DFT results

HSE06 gives the (1 0 0) surface plane of Ni$_{5}$Rh$_{4}$ [I4/mmm, #139] (11.6 Å thick film) (remark: doubtful: the cells may be in different spin or electronic states, so their differences needn't come from the stated change) a DOS within ~0.2 eV of E$_{F}$ of 0.295 states/eV per atom and a spin polarisation in the vicinity of the Fermi level of -19.55 %.

PBEsol gives the (10-10) surface plane of RuY$_{3}$Ba [P6$_{3}$/mmc, #194] (6.7 Å thick film) a DOS within ~0.2 eV of E$_{F}$ of 1.438 states/eV per atom.

rVV10 predicts that an isolated sheet of 1T-tantalum disulphide [P-3m1, #164] (5L) has a DOS within ~0.2 eV of E$_{F}$ of 0.532 states/eV per atom.

PBEsol gives the (110) surface of Ti5In4Ga [P4/mmm] (6.2 Å film) a DOS within ~0.2 eV of E$_{F}$ of 1.394 states/eV per atom.

r2SCAN predicts that the (11-20) surface plane of Al$_{2}$Cu$_{3}$Pt$_{2}$ [R3m, #160] (4.1 Å thick film) has a DOS within ~0.2 eV of E$_{F}$ of 0.634 states/eV per atom.

r2SCAN gives the (0 1 0) surface plane of SnRuLa$_{3}$ [P2$_{1}$/m, #11] (7.2 Å thick film) a DOS within ~0.2 eV of E$_{F}$ of 0.762 states/eV per atom.

PBEsol predicts that the (001) surface of Ag4Zn2Ga5 [C2/m] (18.9 Å film) has a DOS within ~0.2 eV of E$_{F}$ of 0.329 states/eV per atom.

HSE06 predicts that Mo$_{3}$W$_{2}$Nb [Cmmm, #65] has a DOS within ~0.2 eV of E$_{F}$ of 0.370 states/eV per atom.

r2SCAN gives the (0 1 0) surface plane of Au$_{2}$La$_{3}$As$_{4}$ [C2/m, #12] (8.4 Å thick film) a DOS within ~0.2 eV of E$_{F}$ of 0.297 states/eV per atom.

r²SCAN+rVV10 predicts that a sheet of Li2OsCl6 [R-3] (1 layer) (remark: doubtful: the run may have ended in a false, metastable or unconverged electronic or spin state) has a DOS within ~0.2 eV of E$_{F}$ of 0.503 states/eV per atom.

rev-vdW-DF2 gives the (1 0 0) surface plane of Sc$_{2}$Ge [P4/nmm, #129] (10.1 Å thick film) a DOS within ~0.2 eV of E$_{F}$ of 1.135 states/eV per atom.

r2SCAN gives the (1 0 0) surface plane of InCuAg$_{2}$S$_{4}$ [I-4, #82] (14.0 Å thick film) a DOS within ~0.2 eV of E$_{F}$ of 0.536 states/eV per atom.

r²SCAN+SOC gives the (100) surface of SrMg2Ag4 [I4/mmm] (10.7 Å film) (remark: doubtful) a DOS within ~0.2 eV of E$_{F}$ of 0.423 states/eV per atom.

r²SCAN+SOC gives the (1 1 0) surface plane of GaAgScLa [F-43m, #216] (7.6 Å thick film) a DOS within ~0.2 eV of E$_{F}$ of 0.898 states/eV per atom.

r2SCAN gives the (1 0 1) surface plane of BiCu$_{3}$Ba$_{2}$O$_{6}$ [P4/mmm, #123] (3.7 Å thick film) a DOS within ~0.2 eV of E$_{F}$ of 1.203 states/eV per atom.

r2SCAN predicts that the (1 1 0) surface plane of InAuPdY [F-43m, #216] (7.2 Å thick film) has a DOS within ~0.2 eV of E$_{F}$ of 0.440 states/eV per atom.